Simulation summary

crystal  theory  remark  log10 of the forward rate constant in s⁻¹ (200 °C)  log10 of the forward rate constant in s⁻¹ (300 °C)  log10 of the forward rate constant in s⁻¹ (400 °C)  log10 of the backward rate constant in s⁻¹ (300 °C, per site at unit coverages)
SiHOC(CF3)(CHC(CF3)(O))(ads) → SiOC(CF3)(CHC(CF3)(O))(ads) + H(ads) on Ir(111)  harmonic transition-state theory on rev-vdW-DF2  this method missed its lab check on barriers  9.6  10.3  10.7  9.4